First-principles data

With r2SCAN+D4, we obtain for Bi3SbSe6 in P21/m, monoclinic a K_0 of 29 GPa.
Calculations on ScMgB in P-3m1 with r2SCAN+rVV10 yield a net magnetization of 0.00 μ_B/atom.